Simulation summary

r²SCANh predicts that monoclinic Al35GeAs18P18 [Pm] has a calculated Eg of 0.00 eV.
r2SCAN predicts that cubic Y4RhAg [F-43m] has a V/N of 25.6 Å3/atom.
r2SCAN gives a (10-1) slab of monoclinic Ba2CuO2I [P21/m] a surface energy σ of 0.35 J/m^2.
r²SCAN+rVV10 gives tetragonal Zn2SnO4 [P4122] a V/N of 11.5 Å3/atom.
the study of adsorption in HSE06 (starting from r²SCAN+rVV10's structures) gives a (111) slab of triclinic C6H18B10O2 [P-1] a HSE06 adsorption energy of CO of -0.02 eV.
the study of doping limits (r²SCAN, against HSE06's band edges) gives orthorhombic Sc2ZrO5 [Pnma] an n-type doping limit below the conduction band minimum of 1.66 eV and a p-type doping limit above the VBM of 2.25 eV.
r²SCAN+rVV10 gives trigonal CaGa2Se4 [P-3m1] an exfoliation energy normalised by in-plane area of 15.7 meV Å⁻² and an exfoliation energy per unit area without the van der Waals term of 3.22 meV Å⁻².
a search for surface states (r²SCAN) predicts that InGa3N4 [Cm] (face: (0 1 0)) has a calculated combined extension of occupied and unoccupied surface states into the gap of 0.04 eV, a calculated extent of occupied surface states into the band gap of 0.00 eV and a calculated band gap narrowing due to unoccupied surface states of 0.04 eV.
r²SCAN+U gives GeVO(PO4) [P-1] a maximum local moment m_max of 1.54 Bohr magnetons, a magnetic polarization J of 0.00 T and an energetic preference for ferromagnetism over the lowest-lying alternative ordering of -1 meV per magnetic atom.
r2SCAN gives Sc4Te5 [C2/m] a formation enthalpy of -1.40 eV per atom.
r2SCAN gives hexagonal SrIn3 [P63/mmc] a V/N of 28.9 Å3/atom.
r²SCAN+rVV10 predicts that tetragonal In2BiAs [I-42d] has a {001} Wulff area fraction of 2 %.
RPBE gives a (10-1) slab of monoclinic CuMgO2 [C2/m] (remark: relaxed again to a volume 10% larger than its try's) a DFT-RPBE adsorption energy E_ads of N of 2.21 eV.
r²SCAN+rVV10 gives a (1-10) slab of triclinic Ag16Sn7TaTe8S16 [P1] (remark: perhaps lowered by a distortion) a surface energy σ of 0.43 J/m^2.
DD-r²SCANH with spin-orbit coupling gives tetragonal ordered Cd0.5Zn0.5Te [I-42d] a DD-r²SCANH Eg(min. direct) − Eg(fundamental) of 0.00 eV.
r2SCAN predicts that orthorhombic VAsO4 [Pbcn] has an ε∞ (r2SCAN) of 4.53.